Simulation summary

| formula | space group | case | theory | remark | formation enthalpy [eV] |
|---|---|---|---|---|---|
| BaPdAgSb2 | P4/nmm | neutral Ba vacancy, 30-atom cell, from the pure elements | OFR2 | doubtful: it includes the strain energy of another functional's geometry | 4.28 |
| Ga5Al3P2As6 | Pm | neutral As-on-P antisite (next to 1 Al and 3 Ga), 32-atom cell, from the pure elements | PBEsol | - | 0.20 |
| Rb2PdBr4Cl2 | I4/mmm | neutral Cl vacancy, 36-atom cell, from the pure elements | r²SCAN | - | 1.21 |
| cubic V2Pd | Fd-3m, no. 227 | neutral H interstitial defect, 24-atom cell, V-rich | r²SCAN | - | 0.21 |